Simulation summary

When water-induced Ge–N bond breaking at an oxidized germanium nitride surface under aqueous conditions (cluster model: GeF3-NHGe(OH)3) (neat H₂O, associative path, 3 added explicit H₂O) is calculated with r2SCAN-D4/SMD//B3LYP-D4 (remark: this method missed its lab check), the free energy of the adduct INT4 relative to the isolated reactants at 25 °C is -71.9 kJ mol⁻¹, the free-energy difference at 25 °C (fifth transition state, with Ge–N cleavage, minus separated reactants) is -28.5 kJ mol⁻¹ and the Gibbs free energy of the product complex relative to the separated reactants at 25 °C is -85.3 kJ mol⁻¹.
We ran PBE0-D3(BJ)/SMD//B3LYP-D4 on the aqueous cleavage of the Si-H bond of SiF3-H by HF2⁻ with NH4⁺ (3 further explicit waters, etchant at 1 mol/L, its parts already together, associative path) (remark: this method missed its lab check) and found that its free energy of the adduct INT4 relative to the isolated reactants at 25 °C is -1.9 kJ mol⁻¹, its Gibbs energy of the fifth transition state relative to the separated reactants (Si-H breaks and H transfer, 25 °C) is 7.3 kJ/mol and its Gibbs free energy of the product complex relative to the separated reactants at 25 °C is -105.5 kJ mol⁻¹.
When the wet-etch step in which aqueous F⁻ breaks the Si-O bond of the SiO2 cluster model SiF3-OSi(OH)3 (plus 6 explicit H2O, etchant conc. 1 M, proceeding associatively) is calculated with PBE0-D3(BJ)/SMD//B3LYP-D4 (remark: this method missed its lab check), the free energy of the adduct INT4 relative to the isolated reactants at 25 °C is -21.2 kJ mol⁻¹, the free-energy difference at 25 °C (fifth transition state, with Si–O cleavage, minus separated reactants) is -13.2 kJ mol⁻¹ and the Gibbs free energy of the product complex relative to the separated reactants at 25 °C is -35.1 kJ mol⁻¹.
When the cleavage by HF2⁻ of the Si–N bond of Si(SiH3)2(NH2)–NHSiH3, a silicon-rich silicon nitride cluster, in aqueous medium (plus 3 explicit H2O, etchant conc. 1 M, proceeding associatively) is calculated with ωB97M-V/SMD//B3LYP-D4 (remark: this method missed its lab check), the free energy of the adduct INT4 relative to the isolated reactants at 25 °C is 20.9 kJ mol⁻¹, the free-energy difference at 25 °C (fifth transition state, with Si–N cleavage, minus separated reactants) is 22.2 kJ mol⁻¹ and the Gibbs free energy of the product complex relative to the separated reactants at 25 °C is -36.2 kJ mol⁻¹.
When the aqueous cleavage of the Si-N bond of SiCl(OH)2-NHSiH3 (a cluster model of nitride with leftover Cl) by HF with H3PO4 (with 3 extra water molecules treated explicitly, 1 mol L⁻¹ preassembled etchant, via an associative pathway) is calculated with LC-ωPBE-D3(BJ)/SMD//B3LYP-D4 (remark: this method missed its lab check), the free energy of the adduct INT4 relative to the isolated reactants at 25 °C is -10.4 kJ mol⁻¹, the free-energy difference at 25 °C (fifth transition state, with Si–N cleavage, minus separated reactants) is 16.9 kJ mol⁻¹ and the Gibbs free energy of the product complex relative to the separated reactants at 25 °C is -35.9 kJ mol⁻¹.
We ran ωB97M-V/C-PCM//B3LYP-D4 on the aqueous cleavage of the Si-N bond of Si(SiH3)2(NH2)-NHSiH3 (a cluster model of silicon-rich nitride) by water (helped by H3PO4) (plus 3 explicit H2O, etchant conc. 1 M, proceeding associatively) (remark: this method missed its lab check) and found that its free energy of the adduct INT4 relative to the isolated reactants at 25 °C is -8.2 kJ mol⁻¹, its free-energy difference at 25 °C (fifth transition state, with Si–O cleavage, minus separated reactants) is 21.9 kJ mol⁻¹, its G(fifth intermediate, adduct) − G(separated reactants) at 25 °C is 1.5 kJ mol⁻¹ and its Gibbs free energy of the product complex relative to the separated reactants at 25 °C is -20.4 kJ mol⁻¹.